DFT results

compound  symmetry  case  theory  remark  result  measured
SnSi3  P-4m2  +2% biaxial strain in the (110) plane, other dimensions held  GFN1-xTB (tight binding)  -  lowest optical phonon at the zone centre (negative if imaginary) 86.14 cm⁻¹  -
MgHf2O5  Cmcm  +0.5% biaxial strain in the (010) plane  GGA-PBEsol  -  lattice constant a 3.955 Å; lattice constant b 10.21 Å; lattice constant c 10.41 Å; density 7.285 g/cm³; mean distance to the nearest neighbour 2.010 Å; shortest distance from Hf to its first shell of neighbours 1.965 Å  -
ordered W0.25Mo0.75  P2/m  -  r²SCAN  -  lattice constant a 2.735 Å; lattice constant b 4.474 Å; lattice constant c 5.234 Å; density 12.42 g/cm³; mean distance to the nearest neighbour 2.731 Å; β of the conventional cell 100.0 °  -
Ag1 K1 Sc2 Se4  P2/m  -  PET-MAD-S 1.6 (machine-learned potential)  -  bulk modulus 48 GPa  -
Al2 La1 O6 Y1  I-42m  -3% equibiaxial strain in (001)  GGA-PBE  -  mean electron mass 0.63 m_e  -
ordered MoS0.75Se1.25  P3m1  ordering with P3m1 symmetry, 10% of pairs unlike  HSE06@PBE  -  calculated smallest direct gap 1.563 eV  -
W3ReS5Se3  P3m1  -  r2SCAN+D3(BJ)  -  lattice constant a 3.210 Å; lattice constant c 25.27 Å; density 8.358 g/cm³; mean distance to the nearest neighbour 2.433 Å  -
B4 N3 P1  Amm2  -  rVV10  -  energy of formation -0.6 eV/atom  -
Ge7 Si5  Cm  -  LDA  -  volume 21 Å³/atom  -
In3Al3P3Sb2As  Aem2  -  r²SCAN  -  volume 26 Å³/atom  -
O8 Si3 Ti1  C2  -  WC  doubtful: it includes the strain energy of another functional's geometry  energy of formation -2.9 eV/atom  -
CrCl3 (chromium(III) chloride)  -  atomically thin sheet  revTPSS  -  largest spin moment on one atom 2.838 μB  -
Al3 As1 Ga1 P3  Pmm2  lattice fixed to that of InAl3P3As  HSE06  -  calculated band gap 2.2 eV  -
PbSe  Fm-3m  on the lattice of PbS  RPBE  -  bulk modulus 65 GPa  unstrained PbSe (cubic, Fm-3m): bulk modulus 47.7 GPa (from single-crystal elastic constants)
Ge3 Si11  Imm2  -  GGA-PBE  -  mean electron mass 0.29 m_e  -
TiGaO3  R3c  -  SevenNet-l3i5 (machine-learned potential)  -  energy of formation -2.3 eV/atom  -